crystal	case	functional	remark	result
ThCr2Si2-type BaRh2As2	cell and coordinates from the r²SCAN meta-GGA	LAK	-	ρ₀λ product along a (constant mean free path approximation) 13.6 ×10⁻¹⁶ Ω m²; resistivity–mean free path product for transport along c, constant-λ approximation 17.5 ×10⁻¹⁶ Ω m²; resistivity × mean free path (constant MFP, based on direction-averaged conductivity) 14.7 ×10⁻¹⁶ Ω m²
the reaction hfac* + O* → CF3C(O)CC(CF3)O* + OH* on Ir(111)	hfac: hexafluoroacetylacetonate	rev-vdW-DF2	this method missed its lab check	energy barrier measured from the isolated adsorbed reactants 1.19 eV